| Compound | Symmetry | Case | Theory | Remark | Result |
|---|---|---|---|---|---|
| interstitial molecular N2 in amorphous indium zinc oxide (In:Zn = 1:2) | - | next to a cavity, relaxed structure at charge 0: N2 molecule bound to Zn through one N at 2.29 Å, other N not metal-bound, EF at CBM, vs. N2(g) | DD-PBE0 | a learned potential made the glass; not checked against measurements; without dispersion; one site in one model | formation energy (charge 0) 2.69 eV |
| the gas-phase ligand exchange SnCl4 + BH3 → SnHCl3 + BH2Cl | - | - | ωB97M-V//ωB97X-D3(BJ) | not checked against measurements | activation enthalpy at 298 K (from separated reactants, singlet path) 2.2 kJ/mol |
| polar orthorhombic (Pca21) ZrO2 with Sc on 3.12% of the cation sites and Nb on 3.12% of the cation sites | - | stress-free, one quasi-random Zr30ScNbO64 cell, uniform polarization reversal through the tetragonal structure | DFT-LDA | the same calculation in r2SCAN+rVV10 missed its lab check; real films switch at far lower fields | intrinsic coercive field from the path's steepest slope (forward) 10.8 MV/cm; intrinsic coercive field from the path's steepest slope (backward) 11.1 MV/cm |
| amorphous InGaZnO4 with a low mass density of 5.24 g cm⁻³ | - | O atom (bonded to 1 In and 3 Zn; 2.81 Å from the defect) at an O vacancy (charge +2; the missing O was bonded to 1 In, 1 Ga and 1 Zn; nearest metals In at 1.8 Å, Zn at 2.1 Å, Ga at 2.5 Å, Zn at 2.8 Å and Zn at 3.1 Å) | HSE06 on r²SCAN geometries | such values missed their lab check; a learned potential made the glass; includes a lasting rearrangement of the glass | quadrupole coupling C_Q of ¹⁷O 1.84 MHz |
| an adlayer of atomic I on Si/Ti-terminated Ti5Si3(0001) | - | 1.44 nm² cell | optB88-vdW//rev-vdW-DF2 | not checked against measurements; the program warned about an electronic state | mean formation energy per adsorbate (0.7 per nm², against I2(g)) -2.93 eV; mean formation energy per adsorbate (1.4 per nm², against I2(g)) -2.94 eV |
| product complex of the gas-phase reaction Hf(N(CH3)2)3Cp + Si(OH)(NH2)3 → Hf(OSi(NH2)3)(N(CH3)2)2Cp + HN(CH3)2 | - | singlet; second reactant: a molecular model of a silanol on nitride; surface modeled: silicon nitride | r²SCAN-D4//ωB97X-D3(BJ) | not checked against measurements | enthalpy at 298 K relative to the separated reactants -141.1 kJ/mol |
| N2H4 adsorbed on NH-precovered Ru(0001) with 5.9 NH per nm² | - | surface cell area 1.02 nm² | optB88-vdW//rev-vdW-DF2 | the same calculation in rev-vdW-DF2 missed its lab check on clean surfaces | adsorption energy (negative if bound) -1.24 eV; change in adsorption energy from the clean surface (positive if weaker) 0.44 eV |
| thermal ALD of Rh on Rh(111) from Rh(acac)(cod), then H2O2 | - | doses: 10 Pa for 2 s then 100 Pa for 10 s, with 5 s purges, acac: acetylacetonate, cod: 1,5-cyclooctadiene | a mean-field microkinetic model on rev-vdW-DF2 (worse than guessing on published processes) | this model missed its lab check; the model has no sink for the precursor's carbon, so any that stays limits growth; self-limited growth, with solid C favoured; the cycles swing, perhaps falsely, and their mean is taken | net Rh growth per cycle (200 °C) 1.1 atoms/nm² |
| breithauptite (NiSb) | - | - | r2SCAN meta-GGA | not checked against measurements | product ρλ of resistivity and mean free path (constant mean free path, along a) 9.93 ×10⁻¹⁶ Ω m²; product ρλ of resistivity and mean free path (constant mean free path, along c) 10.4 ×10⁻¹⁶ Ω m²; product ρλ of resistivity and mean free path (constant mean free path, averaged over directions) 10.1 ×10⁻¹⁶ Ω m² |
| an isolated pair of neutral V and Ge atoms | - | lowest electronic state found, relative to the separate atoms | scalar-relativistic CCSD(T) | not checked against measurements | interaction energy (0.6 Å apart) 668.2 eV; interaction energy (0.7 Å apart) 397.4 eV; interaction energy (0.8 Å apart) 250.3 eV; interaction energy (0.9 Å apart) 159.6 eV; interaction energy (1 Å apart) 101.7 eV; interaction energy (1.1 Å apart) 64.04 eV |
| gas-phase protolysis Ni(CH2CHCH2)Cp + N2H4 → Ni(NH2NH)Cp + CH3CHCH2 | - | - | transition-state theory with Eckart tunneling on ωB97M-V//ωB97X-D3(BJ) | this method missed its lab check on rates | log10 of the rate constant in cm³ molecule⁻¹ s⁻¹ (100 °C, high-pressure limit) -24.7; log10 of the rate constant in cm³ molecule⁻¹ s⁻¹ (200 °C, high-pressure limit) -22.6; log10 of the rate constant in cm³ molecule⁻¹ s⁻¹ (300 °C, high-pressure limit) -21.1; log10 of the rate constant in cm³ molecule⁻¹ s⁻¹ (400 °C, high-pressure limit) -20.1 |
| Si–H bond cleavage in Si(OH)3-H by OH⁻ in aqueous solution | - | plus 3 explicit H2O, etchant conc. 1 M, proceeding associatively | LC-ωPBE-D3(BJ)/SMD//B3LYP-D4 | this method missed its lab check; the change with temperature is unreliable | log10 of the Eyring rate per bond in s⁻¹ (80 °C, 1 mol/L of etchant) 3.7 |
| Si(nPr)Cl3 adsorbed on bare W(110) | - | coverage 0.88 per nm², intact | vdW-DF2 | the same calculation in r2SCAN+rVV10 missed its lab check; at best metastable, as a reacted form is lower in r2SCAN+rVV10 | adsorption energy (negative if bound) -0.55 eV |
| (10-10) surface of wurtzite ZnO with 4.5 HBr per nm² adsorbed on the bare surface | - | 1.34 nm² surface cell | HSE06//r²SCAN+rVV10 | - | shift of the vacuum level from the unmodified surface (against the potential deep in the slab) 1.19 eV |
| non-crystalline In–Ga–Zn oxide with [In]:[Ga]:[Zn] = 3:2:1 | - | In atom (bonded to 5 O at 2.08 to 2.19 Å), defect-free, melt-quenched sample 1 | HSE06 on r²SCAN geometries | such values missed their lab check, which had only other elements; a learned potential made the glass | quadrupole coupling C_Q of ¹¹⁵In 198 MHz |
| substitutional H at the O site in amorphous HfO2 between two Ru(0001) electrodes | - | at interface 1, 1.0 Å away from the last atomic plane of the electrode, bonded to 3×Hf and 1×Ru, 10.5×10¹³ cm⁻² | DFT (PBEsol) | one site in one model; the defect moves or rebonds away from this site | number of Bader electrons that the electrode gains from the defect 0.62; Bader charge of the H atom -0.32 e |
| a Si dangling bond (backed by three C) near the interface of SiO2 on the polar faces of 4H-SiC | - | 0.8 Å into the 4H-SiC from interface 1, the Si face, (0001), of 4H-SiC against SiO2, total charge 0, reaction: Si• + HCl → Si-Cl + H | LC-ωPBE | one path at one site in one model; the released atom ends up bonded, not free; an end point may not be fully relaxed; not checked against measurements | reverse barrier 2.87 eV |
| bare RuAl(110) | - | surface Al atom (bonded to 6 Ru and 4 Al, and to W of the adsorbate; 0.1 Å below the adsorbate-free surface's top heavy atom; one of 2 alike) beside reacted WCl6 (split into Cl4W (on Al and Ru) and 2 × Cl (on Al and Ru)), coverage 1.00 per nm² | r²SCAN on r²SCAN+rVV10 geometries | other products may be lower | Bader charge of Al (ground state) 1.87 e; Bader charge of Al (with the core hole, counting its charge) 0.42 e |
| bare β-Ga2O3(010) | - | reaction Ga* + Hacnac(g) → Ga(acnac)* + H* (on O) (acnac = 4-iminopent-2-en-2-olate) at a top Ga atom (originally bonded to 3 O), 1.37 nm² cell | ωB97M-V//r²SCAN+rVV10 | not checked against measurements; the surface is metastable, as it has a lower form | reaction energy of the ligand's uptake -3.31 eV |
| aluminum arsenide AlAs | - | O dopant on an As site neighboring a Si dopant on an Al site, charge +1, C3v symmetry, local vibrational mode: the 3rd highest of 5, in a phonon gap | RPBE at r²SCAN's lattice | its lab check passed, but had no case like this | harmonic wavenumber (64-site cell, one k-point) 268 cm-1 |
| polar orthorhombic ZrO2 with C substituting for 6.25% of the cations | - | cell and ions relaxed to zero stress, single Zr30C2O64 SQS cell | r2SCAN meta-GGA | not checked against measurements | lattice constant a 5.282 Å; lattice constant b 5.084 Å; lattice constant c 5.096 Å |
| cubic aluminum phosphide AlP | F-43m, cubic | arsenic replacing phosphorus at the intrinsic stacking fault on the (111) plane, charge state 0 | HSE06 on r²SCAN geometries (VASP) | not checked against measurements | segregation energy (on the site nearest the fault plane, negative if bound) -0.004 eV |
| Si(001)-(2×1):H surface, apart from the reacting sites | - | reaction Cl* + H* → HCl(g) (recombinative desorption) with one atom from each of two neighbouring top atoms that aren't dimerised (GeH-Cl and GeH-H), 2.36 nm² surface cell | transition-state theory on HSE06-D3(BJ)//r²SCAN+rVV10 | r2SCAN+rVV10 missed its lab check on barriers; a higher saddle may lie on the way; a lower path may exist; the surface rearranged as it relaxed | log10 of the rate constant of crossing the barrier in s⁻¹ (400 °C) 0.1; log10 of the rate constant of crossing the barrier in s⁻¹ (600 °C) 3.1; log10 of the rate constant of crossing the barrier in s⁻¹ (800 °C) 4.9; log10 of the rate constant of crossing the barrier in s⁻¹ (1000 °C) 6.2 |
| the reactant complex of the gas-phase protolysis MoCl5 + (CH3)3CNH2 → Mo((CH3)3CNH)Cl4 + HCl | - | doublet | r²SCAN-D4//ωB97X-D3(BJ) | not checked against measurements | enthalpy at 298 K relative to the separated reactants -110.4 kJ/mol |